Calculated properties

GGA-PBEsol predicts that ordered Ga$_{0.375}$Al$_{0.625}$N [Cm, no. 8] has an a of 20.99 Å, a lattice parameter b of 3.139 Å, a length of lattice vector c of 5.431 Å, a density ρ of 4.383 g/cm^3, a mean nearest-neighbor separation of 1.900 Å and a cell angle beta (conventional cell) of 105.0 °.
GGA-PBEsol predicts that In$_3$Ga$_3$P$_2$As$_4$ [Pm, no. 6] has a heat of formation of -0.24 eV/atom.
GGA-PBE gives ordered Hf$_{0.4}$Zr$_{0.6}$O$_2$ [I4/mmm, no. 139] (+2% biaxial strain in the (001) plane) an a of 3.678 Å, a length of lattice vector c of 25.33 Å, a density ρ of 7.662 g/cm^3, a mean nearest-neighbor separation of 2.230 Å, a shortest Zr nearest-neighbour distance of 2.236 Å and a longest center-to-vertex distance in the Zr coordination polyhedron of 2.238 Å.
PET-OMat-S (machine-learned potential) predicts that the potassium lanthanum titanium selenide KLaTi$_2$Se$_6$ [P4/mmm, no. 123] has a lowest optical phonon frequency at Γ (imaginary shown as negative) of -146.5 cm^-1.